Calculated properties

We ran DFT (PBEsol) on tantalum-site tin in TiTa$_{2}$Mo intermetallic (Immm) (1 in 18) (remark: doubtful: the average over energy may be far from the value at the Fermi level itself, and can even change the other way) and found that its electronic density of states near the Fermi level (within about 0.4 eV) is 1.079 states/eV per atom. We ran DFT (PBEsol) on MgNb3O8 (Cm) and found that its electronic density of states near the Fermi level (within about 0.4 eV) is 0.207 states/eV per atom, its arithmetic mean of the Voigt and Reuss shear moduli is 55.30 GPa, its Young's modulus (Voigt–Reuss–Hill average) is 147.9 GPa and its Poisson's ratio (Voigt–Reuss–Hill average) is 0.337.